Computed values

amorphous InGaZnO_x (In/Ga/Zn molar ratio 1/2/1), In atom (bonded to 5 O at 2.09 to 2.19 Å), melt-quench model no. 8, without defects; r²SCAN (remark: such values missed their lab check, which had only other elements; a learned potential made the glass); ¹¹⁵In NMR quadrupolar coupling parameter C_Q 248 MHz; electric field gradient asymmetry parameter 0.78
gas-phase reaction Ta(CH3O)3F2 + CH3OH → Ta(CH3O)4F + HF; ωB97M-V//ωB97X-D3(BJ) (remark: this method missed its lab check on transition metals' reaction enthalpies); enthalpy change of the reaction at 298 K 30.5 kJ mol⁻¹; ΔGr at 1 bar and 100 °C 40.0 kJ mol⁻¹; ΔGr at 1 bar and 200 °C 42.8 kJ mol⁻¹; ΔGr at 1 bar and 300 °C 45.4 kJ mol⁻¹; ΔGr at 1 bar and 400 °C 48.0 kJ mol⁻¹
tetragonal O3SrTi, point defect Tc_Ti, charge +2, spin 1/2, about C1 symmetry, nucleus: O with 1 Ti at 1.96 Å, 1 Tc at 1.98 Å and 2 Sr at 2.73 to 2.75 Å, 1.98 Å from the atom with the most spin; PBEsol on HSE06 geometries (remark: some of the distortion may be the host's own); isotropic ¹⁷O HFCC 0.98 MHz; ¹⁷O anisotropic HFCC A_aniso (A∥ = A_iso + 2A_aniso) -6.59 MHz; CQ(¹⁷O) -2.35 MHz; atomic spin population (Voronoi partitioning) 0.049 electrons
α-Al2O3, Mg_Al–Zr_Al center, lowest-energy configuration for each charge state; DD-r²SCAN (remark: the supercell may bias an open shell's anisotropy; not checked against measurements); strain derivative of the defect formation energy, dE_f/dε, for biaxial tension in the (001) plane, q = -1, EF at the VBM -574 meV/%; rate of change of the formation energy with uniaxial-stress tensile strain along [100], q = -1, Fermi energy at the valence band edge, lowest value over orientations -220 meV/%; strain coefficient of the formation energy (tension positive) for uniaxial loading along [100] with free lateral relaxation, most positive over orientations, charge -1, Fermi level at EV -189 meV/%
single W adatom on Ru(0001) with Pd in a quarter of its top layer; RPBE (remark: the same calculation in r2SCAN+rVV10 missed its lab check on metal adatoms; the added element's arrangement is assumed); adatom adsorption energy, E_ads = E(slab+atom) − E(slab) − E(atom) -6.417 eV
W (#229), randomly distributed Ag_W substitutional defects, mean over directions with stationary atoms, 6.0 defects for every 100 sites of the host lattice; LDA + Kubo-Greenwood on PBEsol geometries (remark: spin-orbit coupling, which is left out, would probably raise it); electrical resistivity in the T → 0 limit 40.5 uOhm cm; ratio of residual resistivity ρ0 to defect content 6.8 μΩ cm per % of sites
ligand redistribution RhCl(PF3)2(g) + SiH(CH3)3(g) → RhH(PF3)2(g) + SiCl(CH3)3(g); transition-state theory with Eckart tunneling on PBE0-D3(BJ)//ωB97X-D3(BJ) (remark: not checked against measurements; one step's saddle wasn't found in DFT; overstated, as the saddle lies below the reactants); base-10 logarithm of the limiting high-pressure rate constant k∞ in cm³ molecule⁻¹ s⁻¹ at 100 °C -9.5; base-10 logarithm of the limiting high-pressure rate constant k∞ in cm³ molecule⁻¹ s⁻¹ at 200 °C -9.6; base-10 logarithm of the limiting high-pressure rate constant k∞ in cm³ molecule⁻¹ s⁻¹ at 300 °C -10.1; base-10 logarithm of the limiting high-pressure rate constant k∞ in cm³ molecule⁻¹ s⁻¹ at 400 °C -10.8
rutile TiO2–HfO2 with (100) superlattice ordering, fully relaxed P2/m cell, repeat of 7 + 1 cation layers; DD-PBE0 on r²SCAN+rVV10 geometries (remark: not checked against measurements; the rutile cell can't hold a distortion that may lower it); computed bandgap energy 3.13 eV
a single Ir adatom at a close-packed step of Ni(100); r²SCAN+rVV10 (remark: the adatom is metastable, as it's lower once it enters or rearranges the surface); energy change for attachment to the step from the lower terrace, relative to the terrace site -0.383 eV
amorphous In-Zn-O with In:Zn = 5:1, O atom (bonded to 3 In; 3.62 Å from the defect) at interstitial H (charge +1; as a hydroxyl; nearest metals Zn at 2.5 Å, Zn at 2.5 Å, In at 2.7 Å, In at 2.7 Å and In at 2.8 Å); r²SCAN (remark: not checked against measurements; a learned potential made the glass; without the cell's charged background, about 0.2 eV higher per unit of positive charge; with the core hole its sign may differ); initial-state O 1s core-level shift (CLS) from the mean O binding energy in the defect-free film -0.18 eV; O 1s binding energy shift in the initial-state approximation, relative to the same atom without the defect 0.02 eV
glassy Ga2O3, Ga atom (with a share of the trapped electrons; neighbours O at 1.89, 1.89 and 2.01 Å; nearest metal Ga at 2.53 Å; 1.37 Å from the defect) at an O vacancy (charge 0; the missing O was bonded to 3 Ga; nearest metals Ga at 1.4 Å, Ga at 1.5 Å, Ga at 2.3 Å, Ga at 3.3 Å and Ga at 3.3 Å); r²SCAN (remark: not checked against measurements; a learned potential made the glass; with the core hole its sign may differ); initial-state Ga 1s core-level shift (CLS) from the mean Ga binding energy in the defect-free film 0.22 eV; Ga 1s binding energy shift in the initial-state approximation, relative to the same atom without the defect 0.01 eV
F-43m ZnTe host with arsenic incorporated at 1.56% of the tellurium lattice positions (2.8×10²⁰ cm⁻³), neutral dopant repeated periodically, cell clamped at the dopant-free r2SCAN+rVV10 lattice, SO coupling ignored; TASK on r²SCAN geometries (remark: not checked against measurements); CBM-referenced L-valley energy of the dopant-free host 0.262 eV; dopant-induced change in the L-valley offset from the conduction band edge 0.009 eV